r²SCAN run on Br1 Cl2 F4 I1 K4 (space group Amm2), (001) plane strained biaxially by -4.5% finished: unit-cell edge length a = 5.166 Å, cell length b = 5.168 Å, unit cell dimension c = 21.15 Å, volumetric mass density = 3.000 g/cc, mean distance to the closest neighbouring atom = 2.435 Å, minimum distance from Cl to its nearest neighbors = 2.204 Å
HSE06+D3 run on Hf2 S4 Se2 Sn1 (space group P-3m1) finished: unit-cell edge length a = 3.680 Å, unit cell dimension c = 18.52 Å, volumetric mass density = 5.826 g/cc, mean distance to the closest neighbouring atom = 2.586 Å, minimum distance from Hf to its nearest neighbors = 2.546 Å, distance from Hf to its farthest first-shell neighbor = 2.547 Å
r²SCAN run on Sc6O (scandium oxide) (space group P-31m) finished: unit-cell edge length a = 5.703 Å, unit cell dimension c = 5.218 Å, volumetric mass density = 3.229 g/cc, mean distance to the closest neighbouring atom = 2.241 Å
r²SCAN run on C2 Si1 Ti1 (space group P-4m2), uniaxial [110] strain of -1.5% finished: unit-cell edge length a = 3.182 Å, unit cell dimension c = 4.630 Å, volumetric mass density = 3.542 g/cc, mean distance to the closest neighbouring atom = 1.940 Å, minimum distance from Ti to its nearest neighbors = 2.028 Å, distance from Ti to its farthest first-shell neighbor = 2.028 Å